DFT results

compound, symmetry, system, theory, remark, net spin magnetization integrated over the cell [Bohr magnetons], largest atomic spin magnetic moment [Bohr magnetons], largest single-atom μ_orb (magnitude) [Bohr magnetons]
2H-MoS2, P63/mmc, "Y substituting for Mo, 1 in 8", PBEsol+SOC, "doubtful: the moment doesn't fit the electron count, so bands are partly filled on this k-mesh", 2.063, 0.404, 0.032